Task: estimate the DFT (r2SCAN) result for Zr2Sn2SbTe (P4/nmm, No. 129).
Answer: magnetization M 0.00 μB/atom

Task: estimate the r²SCAN+U result for MgNiO3 (R-3, No. 148).
Answer: magnetization M 0.00 μB/atom

Task: estimate the r²SCAN+rVV10 result for La2CuN3 (Immm, No. 71).
Answer: magnetization M 0.06 μB/atom

Q: What does DFT (r2SCAN) give for Sc2Zr10Ga4C7Br (R-3m, No. 166)?
A: The magnetization M is 0.00 μB/atom.

Task: estimate the DFT (r2SCAN) result for CaAu5 (P6/mmm, No. 191).
Answer: magnetization M 0.00 μB/atom

Task: estimate the DFT (r2SCAN) result for BaLa2Ni6B6C3 (I4/mmm).
Answer: magnetization M 0.00 μB/atom

Task: estimate the hybrid DFT (HSE06) result for LiLaMgAlN3 (C2/m, No. 12).
Answer: magnetization M 0.00 μB/atom

Task: estimate the r²SCAN+U+rVV10 result for CuNiTeSe3O10 (P1, No. 1).
Answer: magnetization M 0.00 μB/atom

Task: estimate the r²SCAN+rVV10 result for KLa3Te4 (I4/mmm, No. 139).
Answer: magnetization M 0.00 μB/atom

Q: What does DFT (r2SCAN) give for TaSi3 (C222, No. 21)?
A: The magnetization M is 0.00 μB/atom.

Q: What does DFT (r2SCAN) give for Ni4Pt4Cu6Sb5 (I-4)?
A: The magnetization M is 0.00 μB/atom.

Task: estimate the DFT (r2SCAN) result for Cu5O (I4/mmm).
Answer: magnetization M 0.00 μB/atom

Q: What does r²SCAN+U give for BaCr10O15 (Cmce)?
A: The magnetization M is 0.00 μB/atom.

Task: estimate the r²SCAN+rVV10 result for Ta8Nb8InSe6S (Cm).
Answer: magnetization M 0.00 μB/atom

Q: What does DFT (r2SCAN) give for BaCo2(AsO4)2 (R-3) (remark: the magnetic order is undecided)?
A: The magnetization M is 0.46 μB/atom.

Task: estimate the DFT (r2SCAN) result for MgPt3 (P6_3/mmc, No. 194).
Answer: magnetization M 0.00 μB/atom

Q: What does DFT (r2SCAN) give for Nb3GaSi5 (C2, No. 5)?
A: The magnetization M is 0.00 μB/atom.

Task: estimate the DFT (r2SCAN) result for AuTaO4 (P2/c, No. 13).
Answer: magnetization M 0.00 μB/atom

Task: estimate the r²SCAN+rVV10 result for CsBa6ScRu4O18 (P-3m1, No. 164).
Answer: magnetization M 0.00 μB/atom

Q: What does DFT (r2SCAN) give for IrPd4Cu9Ga2 (Cmmm, No. 65)?
A: The magnetization M is 0.00 μB/atom.

Q: What does DFT (r2SCAN) give for CsHf12B16Bi7 (P3m1) (remark: the magnetic order is undecided)?
A: The magnetization M is 0.03 μB/atom.

Q: What does DFT-PBEsol give for Re2B3 (P63/mmc)?
A: The magnetization M is 0.00 μB/atom.

Task: estimate the r²SCAN+rVV10 result for CsKAgNbS4 (Fdd2, No. 43).
Answer: magnetization M 0.00 μB/atom

Q: What does r²SCAN+U give for Ca3MoO6 (R3, No. 146)?
A: The magnetization M is 0.00 μB/atom.